| Compound | Case | Functional | Remark | Franck–Condon shift d$_{FC}$ in charge state +3, from the geometry of charge state +2 [eV] | Huang–Rhys factor for lattice relaxation after the charge-state change +2 → +3, evaluated in charge state +3 | Effective mode energy in charge state +3, one-dimensional +3/+2 configuration coordinate [meV] | Franck–Condon shift d$_{FC}$ in charge state +2, from the geometry of charge state +3 [eV] | Huang–Rhys factor for lattice relaxation after the charge-state change +3 → +2, evaluated in charge state +2 | Effective mode energy in charge state +2, one-dimensional +3/+2 configuration coordinate [meV] |
|---|---|---|---|---|---|---|---|---|---|
| α-Al$_{2}$O$_{3}$ | $\mathrm{Co_{i}}$, total magnetization (μB): 2 for q = +3, 3 for q = +2, metastable minimum for q = +3 | HSE06 | a lower electronic state was found; such values missed their lab check | 1.33 | 17 | 73 | 1.49 | 18 | 74 |